Simulation summary

PBEsol ΔSCF on r2SCAN+rVV10 geometries predicts that a surface O atom (bonded to Si; accepting an H bond from N; 0.1 Å above the adsorbate-free surface's top heavy atom) beside reacted Sn(NMe2)4 (turned into C8H26N4Sn (with H2 from the slab, on Ge)) on Si0.5Ge0.5(100), with OH on each dimer's Si and H on its Ge, on alternate sides of the row (coverage 0.82 per nm²) (remark: its lab check passed, but had no case like this; one random arrangement of the alloy; other products may be lower) has a core-level O 1s binding energy (from the vacuum level of the adsorbate-free surface, calibrated to one measured line) of 533.32 eV. r2SCAN meta-GGA predicts that W substituting for Si at the Σ5 (310)[001] symmetric tilt grain boundary in fluorite NiSi2 (one solute atom per 0.92 nm²) (remark: not checked against measurements; may depend strongly on the coverage; the fracture surfaces are metastable; the cut leaves faces that lie above the crystal's plain ones) has a Rice-Wang change in the work of separation per solute atom (negative if embrittling) (solute at its most stable site on either fracture surface) of 0.61 eV, a change in the work of separation per area (solute at its most stable site on either fracture surface) of 0.11 J/m² and a free-surface segregation energy from its most stable form, off the lattice sites beside an empty Si site, in bulk NiSi2 (negative if bound) (solute at its most stable site on either fracture surface) of -0.11 eV. TASK on r2SCAN+rVV10 geometries predicts that HfS2(P-3m1):As_S 5.56%, 1.7×10²¹ cm⁻³ (bulk layered crystal, periodic array of neutral dopants, at the undoped r2SCAN+rVV10 lattice, no spin-orbit coupling) (remark: not checked against measurements; its carriers are neither clearly free nor bound; the valence band edge is ill-defined) has a mean energy of the majority-spin As p level in the valence band (above the valence band edge) of -0.05 eV, a bottom of the majority-spin As p level in the valence band (above the valence band edge) of -0.68 eV, a top of the majority-spin As p level in the valence band (above the valence band edge) of 0.41 eV, a filling of the majority-spin As p level in the valence band of 98 % and a share on As of the majority-spin As p level in the valence band of 30 %. HSE06 at r2SCAN's lattice gives a beryllium-for-gallium substitution in zinc-blende GaP (charge -1, Td symmetry) a mean distance from Be to 4 P neighbours (for the defect's Be, 64-site cell, one k-point) of 2.211 Å. rev-vdW-DF2 gives the surface reaction Mo(C6H6)2_ads → Mo(C6H6)_ads + C6H6_ads over Mo(321) (remark: this method missed its lab check; close to its periodic image, so may depend on the cell's size; the barrier may be too low, as DFT didn't follow the whole path; DFT didn't follow the whole path; an earlier saddle may be higher) an energy of the transition state relative to the gas-phase reactant of -5.18 eV. r2SCAN on r2SCAN+rVV10 geometries gives a C atom (in C6H16N2Zr; bonded to 3 H and N; one of 2 alike) of the adsorbed product of the step O-H* + O-Zr(NEtMe)3* → (O)2Zr(NEtMe)2* + HNEtMe (earlier: Zr(NEtMe)4 binds at O-H and loses NEtMe as HNEtMe) on OH-terminated amorphous SiO2 (4.1 OH nm⁻²) (coverage 0.69 per nm²) (remark: one small patch, and a learned potential made the glass; the surface is metastable, as it has a lower form; the product may have lower forms) a Bader charge of C (ground state) of 0.37 e, a Bader charge of C (with the core hole, counting its charge) of -0.76 e and an adsorbate's gain of Bader electrons with the core hole (which overstates the charge transfer) of 0.08. rev-vdW-DF2 gives an ordered monolayer of the phosphonic acid C11H26NO3P (R-PO(OH)2 → RPO3H* + H*, R = 11-aminoundecyl, H* on a surface anion) on clean monoclinic ZrO2(-111) (2.25 molecules per nm², 1 per cell) (remark: this kind of calculation missed its lab check; such changes were mostly too negative; protons moved, so the layer isn't quite the equation's product) a change in work function on coating (the step in the vacuum level, with no band bending) of -1.48 eV. r2SCAN+rVV10 gives a Si dangling bond (backed by two Si and one O) near the interface of HfSiO4 on Si(001) (0.7 Å into the Si from interface 1, the upper (001) face of Si against HfSiO4, total charge 0, reaction: Si-H + HCl → Si-Cl + H2) (remark: one path at one site in one model; the products have a lower arrangement; not checked against measurements) an energy of the final state relative to the neutral passivated site alone and HCl in the gas of -0.13 eV.